{"compound": "a single Mg adatom at a B step (with a triangular microfacet) of Cu(111)", "method": "transition-state theory on PBEsol with r2SCAN+rVV10's prefactor", "remark": "the same calculation in r2SCAN+rVV10 missed its lab check on barriers; only a scale, as the barrier is under 3 kT", "on-terrace surface-diffusion hopping rate per path at 25 °C [s⁻¹]": 8e+11, "on-terrace surface-diffusion hopping rate per path at 100 °C [s⁻¹]": 9.5e+11, "on-terrace surface-diffusion hopping rate per path at 250 °C [s⁻¹]": 1.2e+12, "on-terrace surface-diffusion hopping rate per path at 400 °C [s⁻¹]": 1.3e+12}
{"compound": "one Sb adatom at the A step of Co(0001), the step with a square microfacet", "method": "transition-state theory on RPBE", "remark": "the same calculation in r2SCAN+rVV10 missed its lab check on barriers; only a scale, as the barrier is under 3 kT", "on-terrace surface-diffusion hopping rate per path at 25 °C [s⁻¹]": 1e+11, "on-terrace surface-diffusion hopping rate per path at 100 °C [s⁻¹]": 1.7e+11, "on-terrace surface-diffusion hopping rate per path at 250 °C [s⁻¹]": 3e+11, "on-terrace surface-diffusion hopping rate per path at 400 °C [s⁻¹]": 4.1e+11}
{"compound": "a single In adatom at a close-packed step of Ta(110)", "method": "transition-state theory on PBEsol", "remark": "the same calculation in r2SCAN+rVV10 missed its lab check on barriers", "on-terrace surface-diffusion hopping rate per path at 25 °C [s⁻¹]": 9.6e+09, "on-terrace surface-diffusion hopping rate per path at 100 °C [s⁻¹]": 2.6e+10}
{"compound": "a single Pd adatom at a close-packed step of Mo(110)", "method": "transition-state theory on PBEsol with r2SCAN+rVV10's prefactor", "remark": "the same calculation in r2SCAN+rVV10 missed its lab check on barriers", "on-terrace surface-diffusion hopping rate per path at 25 °C [s⁻¹]": 17000, "on-terrace surface-diffusion hopping rate per path at 100 °C [s⁻¹]": 650000, "on-terrace surface-diffusion hopping rate per path at 250 °C [s⁻¹]": 4.3e+07, "on-terrace surface-diffusion hopping rate per path at 400 °C [s⁻¹]": 4.3e+08}
{"compound": "single Pd adatom at a B-type step on Pd(111)", "method": "transition-state theory on RPBE with PBEsol's prefactor", "remark": "the same calculation in r2SCAN+rVV10 missed its lab check on barriers; the slab's magnetism may be an artefact; only a scale, as the barrier is under 3 kT", "on-terrace surface-diffusion hopping rate per path at 250 °C [s⁻¹]": 1.6e+11, "on-terrace surface-diffusion hopping rate per path at 400 °C [s⁻¹]": 2.7e+11}
{"compound": "one Sb adatom at the A step of Au(111), the step with a square microfacet", "method": "transition-state theory on PBEsol with r2SCAN+rVV10's prefactor", "remark": "the same calculation in r2SCAN+rVV10 missed its lab check on barriers", "on-terrace surface-diffusion hopping rate per path at 25 °C [s⁻¹]": 4.6e+09, "on-terrace surface-diffusion hopping rate per path at 100 °C [s⁻¹]": 1.6e+10, "on-terrace surface-diffusion hopping rate per path at 250 °C [s⁻¹]": 6.9e+10}
{"compound": "one In adatom at the A step of Rh(111), the step with a square microfacet", "method": "transition-state theory on r2SCAN+rVV10 with PBEsol's prefactor", "remark": "this method missed its lab check on barriers; the slab's magnetism may be an artefact", "on-terrace surface-diffusion hopping rate per path at 25 °C [s⁻¹]": 5.8e+10}
{"compound": "a single In adatom at a B step (with a triangular microfacet) of Pt(111)", "method": "transition-state theory on PBEsol", "remark": "the same calculation in r2SCAN+rVV10 missed its lab check on barriers", "on-terrace surface-diffusion hopping rate per path at 25 °C [s⁻¹]": 1.4e+10, "on-terrace surface-diffusion hopping rate per path at 100 °C [s⁻¹]": 3.6e+10}
{"compound": "Bi/Al(111) (single adatom, B step, triangular microfacet)", "method": "transition-state theory on r2SCAN+rVV10", "remark": "this method missed its lab check on barriers; only a scale, as the barrier is under 3 kT", "on-terrace surface-diffusion hopping rate per path at 400 °C [s⁻¹]": 9.1e+10}
{"compound": "Ag/Os(0001) (single adatom, B step, triangular microfacet)", "method": "transition-state theory on PBEsol with r2SCAN+rVV10's prefactor", "remark": "the same calculation in r2SCAN+rVV10 missed its lab check on barriers; only a scale, as the barrier is under 3 kT", "on-terrace surface-diffusion hopping rate per path at 250 °C [s⁻¹]": 1.4e+11, "on-terrace surface-diffusion hopping rate per path at 400 °C [s⁻¹]": 2.3e+11}
{"compound": "Ta/Ir(111) (single adatom, B step, triangular microfacet)", "method": "transition-state theory on r2SCAN+rVV10", "remark": "this method missed its lab check on barriers; the program warned about an electronic state", "on-terrace surface-diffusion hopping rate per path at 25 °C [s⁻¹]": 670, "on-terrace surface-diffusion hopping rate per path at 100 °C [s⁻¹]": 56000, "on-terrace surface-diffusion hopping rate per path at 250 °C [s⁻¹]": 8.8e+06, "on-terrace surface-diffusion hopping rate per path at 400 °C [s⁻¹]": 1.4e+08}
{"compound": "one Hf adatom at the A step of Re(0001), the step with a square microfacet", "method": "transition-state theory on RPBE with r2SCAN+rVV10's prefactor", "remark": "the same calculation in r2SCAN+rVV10 missed its lab check on barriers; only a scale, as the barrier is under 3 kT", "on-terrace surface-diffusion hopping rate per path at 250 °C [s⁻¹]": 8.8e+10, "on-terrace surface-diffusion hopping rate per path at 400 °C [s⁻¹]": 1.6e+11}
{"compound": "Ag/Zr(0001) (single adatom, B step, triangular microfacet)", "method": "transition-state theory on RPBE with PBEsol's prefactor", "remark": "the same calculation in r2SCAN+rVV10 missed its lab check on barriers; the program warned about an electronic state; the slab's magnetism may be an artefact; only a scale, as the barrier is under 3 kT", "on-terrace surface-diffusion hopping rate per path at 25 °C [s⁻¹]": 1.5e+11, "on-terrace surface-diffusion hopping rate per path at 100 °C [s⁻¹]": 2.3e+11, "on-terrace surface-diffusion hopping rate per path at 250 °C [s⁻¹]": 3.8e+11, "on-terrace surface-diffusion hopping rate per path at 400 °C [s⁻¹]": 5e+11}
{"compound": "a single Ti adatom at an A step (with a square microfacet) of Mg(0001)", "method": "transition-state theory on RPBE with r2SCAN+rVV10's prefactor", "remark": "the same calculation in r2SCAN+rVV10 missed its lab check on barriers; the adatom is metastable, as it's lower once it enters or rearranges the surface; only a scale, as the barrier is under 3 kT", "on-terrace surface-diffusion hopping rate per path at 25 °C [s⁻¹]": 1.5e+11, "on-terrace surface-diffusion hopping rate per path at 100 °C [s⁻¹]": 2.4e+11, "on-terrace surface-diffusion hopping rate per path at 250 °C [s⁻¹]": 4.4e+11, "on-terrace surface-diffusion hopping rate per path at 400 °C [s⁻¹]": 6.1e+11}
{"compound": "one Sn adatom at the A step of Ni(111), the step with a square microfacet", "method": "transition-state theory on r2SCAN+rVV10 with RPBE's prefactor", "remark": "this method missed its lab check on barriers", "on-terrace surface-diffusion hopping rate per path at 25 °C [s⁻¹]": 1.7e+10, "on-terrace surface-diffusion hopping rate per path at 100 °C [s⁻¹]": 3.9e+10}
{"compound": "single Ir adatom at a close-packed step on the Ag(100) surface", "method": "transition-state theory on RPBE with r2SCAN+rVV10's prefactor", "remark": "the same calculation in r2SCAN+rVV10 missed its lab check on barriers; the adatom is metastable, as it's lower once it enters or rearranges the surface", "on-terrace surface-diffusion hopping rate per path at 25 °C [s⁻¹]": 1.8e-06, "on-terrace surface-diffusion hopping rate per path at 100 °C [s⁻¹]": 0.0085, "on-terrace surface-diffusion hopping rate per path at 250 °C [s⁻¹]": 130, "on-terrace surface-diffusion hopping rate per path at 400 °C [s⁻¹]": 27000}
{"compound": "Hf/Ti(0001) (single adatom, B step, triangular microfacet)", "method": "transition-state theory on PBEsol", "remark": "the same calculation in r2SCAN+rVV10 missed its lab check on barriers; the adatom is metastable, as it's lower once it enters or rearranges the surface; the prefactor is assumed, and may be tenfold off; only a scale, as the barrier is under 3 kT", "on-terrace surface-diffusion hopping rate per path at 25 °C [s⁻¹]": 1.1e+12, "on-terrace surface-diffusion hopping rate per path at 100 °C [s⁻¹]": 1.2e+12, "on-terrace surface-diffusion hopping rate per path at 250 °C [s⁻¹]": 1.3e+12, "on-terrace surface-diffusion hopping rate per path at 400 °C [s⁻¹]": 1.3e+12}